Computed values

At the r2SCAN+rVV10 level, the reaction Hf(tfac)2* + F* + Htfac(g) → Hf(tfac)3* + HF(g) (tfac = trifluoroacetylacetonate) at a top Hf atom (originally bonded to 6 F; already out on the surface, 6.3 Å from its lattice site) on fluorinated m-HfO2(-111), F areal density 18.3 × 10¹⁴ cm⁻² (reconstructed surface, 1.31 nm² cell) (remark: not checked against measurements; a state may be metastable; crowded by its periodic images; the surface has many rebuilt forms, and lower ones may exist; the surface is metastable, as it has a lower form) shows a reaction energy of the ligand's uptake of 0.55 eV.

At the RPBE//r2SCAN+rVV10 level, the reaction Zn* + DME(g) → Zn(DME)* (DME = 1,2-dimethoxyethane) at a top Zn atom (originally bonded to 5 F) on (110)-oriented ZnF2 surface (cell area 1.65 nm²) (remark: not checked against measurements) shows a reaction energy of the ligand's uptake of -0.25 eV.

According to RPBE//r2SCAN+rVV10, the reaction HfH2* + F* + SiH4(g) → HfH3* + SiH3F(g) at the added Hf atom (originally bonded to 6 F) on HfF4(100) with one added HfF4 unit (cell area 1.52 nm²) (remark: not checked against measurements) has a reaction energy of the ligand's uptake of 0.73 eV.

At the ωB97M-V//r2SCAN+rVV10 level, the reaction Al(CF3COO)2* + F* + CF3COOH(g) → Al(CF3COO)3* + HF(g) at a top Al atom (originally bonded to 5 F) on α-AlF3(01-12) at its fivefold site (1.92 nm² cell) (remark: not checked against measurements; a state may be metastable) shows a reaction energy of the ligand's uptake of 0.95 eV.

At the HSE06-D3(BJ)//r2SCAN+rVV10 level, the reaction Mn* + THF(g) → Mn(THF)* at a top Mn atom (originally bonded to 5 Cl) on MnCl2(10-14) (1.58 nm² cell) (remark: not checked against measurements) shows a reaction energy of the ligand's uptake of -1.00 eV.

At the rev-vdW-DF2//r2SCAN+rVV10 level, the reaction Zr* + F* + Si(CH3)3(OCH3)(g) → Zr(OCH3)* + SiF(CH3)3(g) at a top Zr atom (originally bonded to 6 F) on a-ZrF4 (cell area 1.39 nm²) (remark: not checked against measurements; one site of one small amorphous model) shows a reaction energy of the ligand's uptake of -0.49 eV.